Formula; Symmetry; System; Theory; Remark; Result
copper (111) (clean starting surface, added iodine coverage 4.6 nm⁻²); -; recoil ejection of I from the surface, outward normal impulse on an outermost iodine atom bound to the surface via 3 copper neighbors, 0.66 nm² simulation cell at 0 K; r²SCAN; this method missed its lab check on differences between elements' cohesive energies; unrelaxed removal energy of neutral I (all atoms fixed) 2.85 eV
hydrolytic scission of the Si–C bond of Si(OH)F2–CH3, a molecular model of low-k organosilicate glass, promoted by ethylenediamine (EDA) in water; -; explicit solvation by 3 further H2O, 1 mol dm⁻³ etchant, by an associative mechanism; PBE0-D3(BJ)/SMD//B3LYP-D4; this method missed its lab check; "maximum Gibbs energy rise from the reactants or any minimum to a later transition state at 25 °C 144.3 kJ mol⁻¹; log10 of the Eyring rate constant per bond (s⁻¹) at 25 °C and 1 M etchant -12.5"
Ge(111), with one H on each top Ge atom; -; "etch step (*Ge)2GeF2 + HCl(g) → (*Ge)GeClF2 + *GeH (HCl breaking the Ge-Ge back bond; once the site has reacted with 1 HF), 1.25 nm² cell"; r2SCAN+rVV10; -; "ZPE correction to the activation energy from the adsorbed state -0.10 eV; ZPE correction to the transition-state energy relative to the separated reactants -0.06 eV; vibrational zero-point correction to ΔE_ads of the unreacted molecule 0.05 eV; vibrational zero-point correction to the product energy with respect to the infinitely separated reactants 0.04 eV"
InF3(01-12); -; reaction In* + 3 F* + 3 Hacnac(g) → In vacancy + In(acnac)3(g) + 3 HF(g) (acnac = 4-iminopent-2-en-2-olate) at a top In atom (originally bonded to 6 F), 1.17 nm² cell; r2SCAN+rVV10; this method missed its lab check on which materials etch; ΔE_overall per atom removed 3.86 eV
(0001)-oriented β-Si3N4 covered by NH2 and NH species at respective areal densities of 6.0 and 6.0 per nm²; -; "etch step (*N)2SiF2 + HCl(g) + NH3(g) → (*N)SiClF2 + *NH + NH3(g) (HCl breaking the Si-N back bond, with NH3 as the proton's relay; once the site has reacted with 1 HF; the site also has a dative bond to *NH2), cell area 1.50 nm²"; rev-vdW-DF2//r2SCAN+rVV10; "not checked against measurements; other bonds change too"; "relative energy of the separated products (separated reactants = 0) -0.50 eV; ΔE_rxn (separated reactants → separated products, best site found) -0.94 eV; ΔE (separated reactants → adsorbed products) -0.45 eV"
m-hafnium oxide; -; defect pair of substitutional tungsten on the hafnium site and substitutional sulfur on the oxygen site, charge 0, spin 1, on the O site with 3 Hf at a mean 2.08 Å, about C1 symmetry, nucleus: Hf with 6 O at 2.03 to 2.25 Å and 1 S at 2.53 Å, 3.49 Å from the atom with the most spin; HSE; "hardly checked against measurements for such a metal; the isotropic part lacks core polarization"; "Hf-177 isotropic HFCC 15.5 MHz; dipolar ¹⁷⁷Hf hyperfine coupling constant T (A∥ = a_iso + 2T) 0.66 MHz"
baddeleyite (zirconia); -; substitutional calcium on the zirconium site, charge -1, spin 1/2, about C1 symmetry, nucleus: O with 3 Zr at 2.04 to 2.18 Å, 2.75 Å from the atom with the most spin; HSE; this charge is never the stable one; local p-channel spin population (PAW-sphere projection) 0.047 electrons
diamond cubic silicon; No. 227; defect pair of an iron interstitial defect and boron at a substitutional site, charge +1, Cs but nearly C3v symmetry, local vibrational mode: the highest of 2; HSE06 at r2SCAN's lattice; -; harmonic vibrational frequency (64-site supercell, single k-point) 646 cm-1
CH2C on N-precovered Ir(111) (3.9 N/nm²); -; supercell area of 1.03 nm²; rev-vdW-DF2; -; "net atoms-in-molecules (AIM) charge of the adsorbate -0.27 e; adsorption-induced work function change -0.37 eV; harmonic ν_max of the adsorbate 3094 cm-1"
clean (111) surface of bixbyite Y2O3; -; reaction Y* + 3 HCl(g) + CH3CN(g) → Y vacancy holding 3 H + YCl3(CH3CN)(g) at a top Y atom (originally bonded to 5 O), 1.94 nm² supercell; r2SCAN+rVV10; not checked against measurements; ΔE_overall per atom removed -1.57 eV
substrate-free Hf0.5Zr0.5O2 film with a thickness of 8 cation layers, cut parallel to the (101) plane of the polar Pca21 crystal; -; polar along c, Hf and Zr ordered in alternate layers, after adsorption of 3 NH3 on each face of the 37 Å² cell; one-shot HSE06 on r2SCAN+rVV10 orbitals and geometries; "not checked against measurements; it may have no barrier to the lower form; some molecules are loosely bound and turn easily; sensitive to the arrangement of H; only metastable; the k-mesh can miss a band edge"; "ionization potential E_vac − E_VBM at the positively polarized surface 4.06 eV; ionization potential (IP) of the negative polar face 5.15 eV; electron affinity of the positive polar surface 0.87 eV; P− surface electron affinity 1.96 eV; computed electronic band gap (counting any surface states) 3.2 eV"
an extra Rh atom in amorphous La2O3; -; charge +2, Fermi level at mid-gap, mean over cells' lowest sites; HSE06 on r2SCAN geometries; "not checked against measurements; a learned potential made the glass; the glass settled further in some cells"; insertion energy relative to an isolated Rh atom -3.40 eV
cubic Mo3Al; No. 223; free-standing 0.74 nm diameter [111] nanowire, 24 atoms per unit cell, composition Al6Mo18; r²SCAN; magnetic here, unlike the bulk, perhaps spuriously; "mean bond-length relaxation (d_relaxed − d_ideal)/d_ideal from the ideal cut -2.6 %; maximum internuclear distance across the wire 6.2 Å"
α-cristobalite SiO2(101) surface with 4.9 single silanol groups/nm²; -; "reaction O-As(NMe2)2* + H2O → O-As(NMe2)(OH)* + HNMe2 (co-reactant's ligand exchange; following O-H* + As(NMe2)3 → O-As(NMe2)2* + HNMe2; the grafted As is bonded to one O of the surface), cell area 1.63 nm²"; r2SCAN+rVV10; "not checked against measurements; includes a rearrangement after desorption"; energy change on desorption of the product molecule (adsorbed → gas) -0.10 eV
NbB2; P6/mmm; Sn migration by the interstitial mechanism; r²SCAN; "not checked against measurements; the ideal crystal is unstable in this method"; "activation energy for migration within the (001) plane 2.19 eV; upper bound on the migration barrier for three-dimensional diffusion 4.91 eV; highest saddle-point energy along the Sn diffusion path relative to bulk Sn 15.07 eV; relative energy of the true interstitial configuration, referenced to the most stable configuration with the atom on a host site 0.64 eV; diffusion barrier between interstitial sites, excluding paths that rest on a host atom's site 4.34 eV"
reactant complex of the gas-phase abstraction Ta((CH3)3CN)(N(CH3)2)3 + CH3 → Ta((CH3)3CN)(CH3NCH2)(N(CH3)2)2 + CH4; -; total electron spin 1/2; ωB97X-D3(BJ); -; "molar entropy at 298 K and 1 bar referenced to the isolated reactants -90.5 J/(mol K); Hirshfeld partial charge summed over the first reactant's atoms -0.01 e; net spin population on the first reactant fragment 0.04"
the reaction Ru(CH2CHCHCH2)(PhEt)* + O* → Ru(CH2CHCHCH)(PhEt)* + OH* on Ru(0001) precovered with 7.5 O per nm²; -; 1.59 nm² cell, PhEt: ethylbenzene; r2SCAN+rVV10//rev-vdW-DF2; "the same calculation in rev-vdW-DF2 missed its lab check on clean surfaces' barriers; an adsorbate's ring lies on the surface, and has nearly left its metal; an adsorbed state may be short-lived; the barrier may be far too high, as the path may not begin at the reactant's lowest pose"; E_act vs. separately adsorbed reactants 1.85 eV
a-Ga-Zn-O (cation ratio Ga:Zn = 1:2); -; "Ga atom (bonded to 4 O; 3.57 Å from the defect) at interstitial H (charge -1; as H on metal; nearest metals Zn at 1.6 Å, Zn at 1.6 Å, Ga at 3.0 Å, Zn at 3.5 Å and Zn at 3.6 Å)"; r²SCAN; "such values missed their lab check; a learned potential made the glass; usually not the lowest form at this charge; includes a lasting rearrangement of the glass"; "⁷¹Ga quadrupolar coupling constant C_Q -15.4 MHz; η_Q 0.85"
gas-phase dissociative electron attachment e⁻ + AlCl2(NHtBu) → AlCl(NHtBu)⁻ + Cl; -; -; CCSD(T)//ωB97X-D3(BJ); not checked against measurements; thermodynamic threshold (T = 0 K) 3.32 eV
a-InGaZnO4 functionalized with OH at 6.9 groups/nm²; -; "surface Zn atom (bonded to 4 O; 2.6 Å below the adsorbate-free surface's top heavy atom) beside the adsorbed product of the step O-H* + O-AlEt2* → (O)2AlEt* + C2H6 (earlier: AlEt3 monomer binds at O-H and loses Et as C2H6), adsorbed at a surface density of 0.86 × 10¹⁴ per cm²"; HSE06 ΔSCF on r2SCAN+rVV10 geometries; "its lab check passed, but had no case like this; one small patch, and a learned potential made the glass; the surface is metastable, as it has a lower form; its calibration, in a metal, may not carry over; the product may have lower forms"; BE(Zn 2p3/2) relative to E_vac of the surface prior to adsorption (single-line experimental calibration) 1026.08 eV
bare a-Al2O3 slab; -; ligand transfer O* + Hacnac → O-H* + acnac* (acnac = 4-iminopent-2-en-2-olate), which hands acnac to a top Al atom (originally bonded to 3 O), 1.11 nm² supercell; r2SCAN+rVV10; one patch of a glass that a learned potential made; "bond length of the newly formed O–Al bond in the product state 1.81 Å; bond length of the newly formed H–O bond in the product state 0.96 Å"
the reaction Mo(CH2CHCHCH2)2(CH2CHCHCH)* → Mo(CH2CHCHCH2)2* + CH2CHCHCH* on Mo(110); -; -; optB88-vdW//rev-vdW-DF2; this method puts whole depositions too far uphill; ΔE_r (each adsorbed species calculated separately) 0.14 eV
4H-silicon carbide; -; defect pair of substitutional phosphorus on the silicon site and substitutional beryllium on the silicon site, 4H polytype, charge -1, on the Si site with 4 C at 1.88 to 1.89 Å and the Si site with 4 C at 1.89 to 1.90 Å, atom: P with 4 C at 1.76 to 1.84 Å, part of the defect; r2SCAN ΔSCF; such values missed their lab check, which had only other elements; "P 2p XPS chemical shift vs. P on the Si site (q = +1) -0.99 eV; P 2p BE shift due to initial-state effects, relative to the P-on-Si defect at q = +1 -0.99 eV; P 2p XPS shift due to final-state effects (referenced to phosphorus substituting for silicon in the +1 charge state) 0.00 eV"
solid Cu3(C5BrF6N2)3 (C5BrF6N2 has SMILES FC(F)(F)c1n[n-]c(C(F)(F)F)c1Br); -; molecular crystal, SG P21/c, 8 f.u./primitive cell, disordered structure treated as ordered; rev-vdW-DF2; -; "mass density 2.707 g/cm³; unique-axis cell parameter 23.612 Å"